* the gas-phase ligand exchange InF3 + Si2H6 → InHF2 + SiH3SiH2F: r²SCAN-D4//ωB97X-D3(BJ) (remark: not checked against measurements) activation enthalpy at 298 K relative to the separated reactants on the singlet surface -17.2 kJ mol⁻¹
* the gas-phase protolysis TaF5 + (CH3)3CNH2 → Ta((CH3)3CNH)F4 + HF: ωB97M-V//ωB97X-D3(BJ) (remark: this method missed its lab check on activation energies; the saddle lies below the separated products) activation enthalpy at 298 K relative to the separated reactants on the singlet surface 36.8 kJ mol⁻¹
* O-transfer channel of the gas-phase OsO$_4$ + CO reaction leading to OsO$_3$ + CO$_2$: r²SCAN-D4//ωB97X-D3(BJ) (remark: the same calculation in ωB97M-V missed its lab check on activation energies; spin-contaminated) activation enthalpy at 298 K relative to the separated reactants on the singlet surface 120.3 kJ mol⁻¹
* gas-phase reaction TiCp(OtBu)3 → TiCp(OH)(OtBu)2 + Me2C=CH2: r²SCAN-D4//PBE0-D3(BJ) (remark: not checked against measurements) ΔH^‡(298 K), single step 207.5 kJ mol⁻¹
* bimolecular gas-phase exchange Ta(CH$_3$)$_3$Cl$_2$ + Si$_2$H$_6$ → TaH(CH$_3$)$_3$Cl + SiH$_3$SiH$_2$Cl: ωB97M-V//ωB97X-D3(BJ) (remark: not checked against measurements) activation enthalpy at 298 K relative to the separated reactants on the singlet surface 106.4 kJ mol⁻¹
* the gas-phase reaction PH2(OtBu) → PH2(OH) + Me2C=CH2: r²SCAN-D4//PBE0-D3(BJ) (remark: not checked against measurements) ΔH^‡(298 K), single step 188.6 kJ mol⁻¹
* gas-phase reaction Pb(NEtMe)2 → PbH(NEtMe) + MeN=CHMe: ωB97M(2)//PBE0-D3(BJ) (remark: not checked against measurements) ΔH^‡(298 K), single step 117.7 kJ mol⁻¹
* reaction of SiCl(CH$_3$)$_3$ with CH$_3$OH to form Si(CH$_3$)$_3$(OCH$_3$) and HCl in the gas phase: PW6B95-D3(BJ)//ωB97X-D3(BJ) (remark: the same calculation in ωB97M-V missed its lab check on activation energies) activation enthalpy at 298 K relative to the separated reactants on the singlet surface 93.3 kJ mol⁻¹
* gas-phase reaction Ru(C6H6) + C6H5OH → RuH(OC6H5)(C6H6), second reactant: a molecular model of a phenolic hydroxyl; surface modeled: an oxidised carbon mask, or a resist: PW6B95-D3(BJ)//ωB97X-D3(BJ) (ωB97X-V for some structures) (remark: not checked against measurements; another of the model's groups binds in the highest saddle, which may lie too low) activation enthalpy at 298 K relative to the separated reactants on the singlet surface -49.3 kJ mol⁻¹
* gas-phase protolysis Rh(cod)Cp + HCl → Rh(cod)Cl + CpH, cod: 1,5-cyclooctadiene: PBE0-D3(BJ)//ωB97X-D3(BJ) (remark: the same calculation in ωB97M-V missed its lab check on activation energies; the saddle lies below the separated products) activation enthalpy at 298 K relative to the separated reactants on the singlet surface 70.6 kJ mol⁻¹
* silylation channel of the gas-phase Al(CH$_3$)$_2$Cl + SiH$_4$ reaction leading to Al(SiH$_3$)(CH$_3$)$_2$ + HCl: PW6B95-D3(BJ)//ωB97X-D3(BJ) (remark: not checked against measurements; the saddle lies below the separated products) activation enthalpy at 298 K relative to the separated reactants on the singlet surface 158.7 kJ mol⁻¹
* the gas-phase reaction InH2(NHMe) → InH3 + HN=CH2: PBE0-D3(BJ) (remark: not checked against measurements) ΔH^‡(298 K), single step 139.2 kJ mol⁻¹, single-step entropy of activation, ΔS‡, at 298 K and 1 bar -10 J/(mol K)